Simulation summary

Formula	Space group	Case	lab value	Method	Remark	Result
AgFeY3	P21/m	(010) surface, d_slab = 7.6 Å	-	vdW-DF2	-	theoretical bandgap energy 0.0 eV
Mn5Fe2Ni3	P4/mmm	(110) surface, 6.0 Å film	-	r2SCAN meta-GGA	-	magnetization M 2.7 μB/atom
CsCuSe	Cmcm	(100) surface, 8.2 Å film	-	HISS+SOC	doubtful: it includes the strain energy of another functional's geometry	E_surf 0.3 J/m²
RhCr2N	R3m	(11-20) surface, d_slab = 8.0 Å	-	SCAN+rVV10	doubtful: it includes the strain energy of another functional's geometry	E_surf 2.9 J/m²
La4CuZn	P4/mmm	-	-	vdW-DF3-opt1	-	theoretical bandgap energy 0.0 eV
La5Ga2	Ibam	(100) surface, 7.9 Å film	-	HSE12s	-	theoretical bandgap energy 0.0 eV
dinickel silicide (Ni2Si)	P4/nmm	(100) surface, d_slab = 5.1 Å	Ni2Si (Pnma): work function 4.94 eV	DFT-LDA	-	E_vac − EF 5.0 eV
V3C2	R-3c	-	-	DFT (PBEsol)	-	formation enthalpy -0.6 eV per atom
Cs2OsCl6	Fm-3m	neutral Cl vacancy, 36-atom cell	-	r2SCAN meta-GGA	-	mean radial shift ⟨Δr⟩ of the defect's first neighbours (negative if inward) 0.073 Å; largest atomic shift in the host crystal 0.089 Å
Sc3Se	Pnma	lanthanum replacing scandium (14-fold site), 1 out of 24	-	r2SCAN meta-GGA	-	substitution energy 0.4 eV
TiZrSi	P31m	neutral missing zirconium atom, vs. pure elements, 27 atoms/cell	-	DFT (PBEsol)	-	formation energy E_f 4.8 eV
AgCNS	Pnnm	Cd substituting for Ag, 1 in 8	-	DFT-LDA	doubtful: it includes the strain energy of another functional's geometry	substitution energy 1.0 eV
Mn2Ge	P63/mmc	(10-10) surface, d_slab = 7.1 Å	-	DFT (PBEsol)	-	theoretical bandgap energy 0.0 eV
BeH2O2	P212121	phosphorus replacing oxygen (site 2 of 2), 1 out of 16	-	PBEsol+D3(BJ)	-	net spin magnetic moment per cell 1 μ_B
Pt4Rh5Fe	P4/mmm	nickel replacing platinum (site 2 of 2), 25% Ni substitution	-	r2SCAN meta-GGA	not the ground state; doubtful	electronic density of states near the Fermi level (within about 0.4 eV) 1.263 states/eV per atom; degree of spin polarisation around EF -0.93 %; net spin magnetic moment per cell 4.847 μ_B; maximum local spin moment 3.297 μ_B
GaCo8	I4/mmm	(001) surface, d_slab = 5.2 Å	-	DFT (PBEsol)	-	E_vac − EF 4.8 eV